With r2SCAN+U, we obtain for V$_2$SiO$_4$ (#227) (temperature: 300) a share of the heat-carrying phonons' scattering that is by four-phonon collisions at 300 K by the Boltzmann equation in r2SCAN+U of 7.6 % and a free path beyond which half of the heat is carried at 300 K by the Boltzmann equation in r2SCAN+U of 89.4 nm.

Calculations on Sr$_4$HgMn$_2$O$_9$ (#150) (temperature: 300) with r2SCAN+U yield a share of the heat-carrying phonons' scattering that is by four-phonon collisions at 300 K by the Boltzmann equation in r2SCAN+U of 7.9 % and a free path beyond which half of the heat is carried at 300 K by the Boltzmann equation in r2SCAN+U of 19.1 nm.

With r2SCAN+U, we obtain for MgMnAl$_2$O$_6$ (#146) (temperature: 300) a share of the heat-carrying phonons' scattering that is by four-phonon collisions at 300 K by the Boltzmann equation in r2SCAN+U of 2.4 % and a free path beyond which half of the heat is carried at 300 K by the Boltzmann equation in r2SCAN+U of 59.5 nm.

With r2SCAN+U, we obtain for Ta$_2$VO$_6$ (#60) (temperature: 300) a share of the heat-carrying phonons' scattering that is by four-phonon collisions at 300 K by the Boltzmann equation in r2SCAN+U of 3.8 % and a free path beyond which half of the heat is carried at 300 K by the Boltzmann equation in r2SCAN+U of 69.4 nm.

With r2SCAN+U, we obtain for Ti$_5$V$_2$O$_{13}$ (#2) (temperature: 300) a share of the heat-carrying phonons' scattering that is by four-phonon collisions at 300 K by the Boltzmann equation in r2SCAN+U of 9.9 % and a free path beyond which half of the heat is carried at 300 K by the Boltzmann equation in r2SCAN+U of 29.0 nm.

Calculations on AlIr$_5$V$_6$O$_{24}$ (#44) (temperature: 300, grain: 50) with r2SCAN+U yield a share of the heat-carrying phonons' scattering that is by four-phonon collisions at 300 K by the Boltzmann equation in r2SCAN+U of 2.4 % and a free path beyond which half of the heat is carried at 300 K by the Boltzmann equation in r2SCAN+U of 179.0 nm.

Calculations on WMo3O6 (R3) (temperature: 300) with r2SCAN+U yield a share of the heat-carrying phonons' scattering that is by four-phonon collisions at 300 K by the Boltzmann equation in r2SCAN+U of 2.3 %, a free path beyond which half of the heat is carried at 300 K by the Boltzmann equation in r2SCAN+U of 95.2 nm and a rise in the lattice thermal conductivity in r2SCAN+U at 300 K with one isotope of each element of 1.9 %.

Calculations on Cu$_4$NiRh$_2$SnO$_8$ (#10) (temperature: 300) with r2SCAN+U yield a share of the heat-carrying phonons' scattering that is by four-phonon collisions at 300 K by the Boltzmann equation in r2SCAN+U of 16.1 % and a free path beyond which half of the heat is carried at 300 K by the Boltzmann equation in r2SCAN+U of 144.1 nm.

Calculations on NiSn(BO$_3$)$_2$ (#148) (temperature: 300) with r2SCAN+U yield a share of the heat-carrying phonons' scattering that is by four-phonon collisions at 300 K by the Boltzmann equation in r2SCAN+U of 3.0 % and a free path beyond which half of the heat is carried at 300 K by the Boltzmann equation in r2SCAN+U of 64.1 nm.

Calculations on GdTiTaO$_6$ (#33) (temperature: 300) with r2SCAN+U yield a share of the heat-carrying phonons' scattering that is by four-phonon collisions at 300 K by the Boltzmann equation in r2SCAN+U of 4.1 % and a free path beyond which half of the heat is carried at 300 K by the Boltzmann equation in r2SCAN+U of 44.5 nm.

Calculations on NiSi(BO$_3$)$_2$ (#148) (temperature: 300) with r2SCAN+U yield a share of the heat-carrying phonons' scattering that is by four-phonon collisions at 300 K by the Boltzmann equation in r2SCAN+U of 3.7 % and a free path beyond which half of the heat is carried at 300 K by the Boltzmann equation in r2SCAN+U of 56.7 nm.

With r2SCAN+U, we obtain for SrMoO$_4$ (#14) a share of the heat-carrying phonons' scattering that is by four-phonon collisions at 300 K by the Boltzmann equation in r2SCAN+U of 28.7 %.

Calculations on Cu$_3$MoO$_6$ (#205) (temperature: 300) with r2SCAN+U yield a share of the heat-carrying phonons' scattering that is by four-phonon collisions at 300 K by the Boltzmann equation in r2SCAN+U of 19.7 % and a free path beyond which half of the heat is carried at 300 K by the Boltzmann equation in r2SCAN+U of 49.7 nm.

With r2SCAN+U, we obtain for CaThV$_2$O$_8$ (#15) a share of the heat-carrying phonons' scattering that is by four-phonon collisions at 300 K by the Boltzmann equation in r2SCAN+U of 7.3 %.

With r2SCAN+U, we obtain for FeF$_4$ (#15) (temperature: 300) a share of the heat-carrying phonons' scattering that is by four-phonon collisions at 300 K by the Boltzmann equation in r2SCAN+U of 23.1 % and a free path beyond which half of the heat is carried at 300 K by the Boltzmann equation in r2SCAN+U of 4.8 nm.

With r2SCAN+U, we obtain for Mg$_{15}$CoO$_{16}$ (#166) (temperature: 300) a share of the heat-carrying phonons' scattering that is by four-phonon collisions at 300 K by the Boltzmann equation in r2SCAN+U of 10.0 %, a free path beyond which half of the heat is carried at 300 K by the Boltzmann equation in r2SCAN+U of 21.5 nm and a rise in the lattice thermal conductivity in r2SCAN+U at 300 K with one isotope of each element of 10.0 %.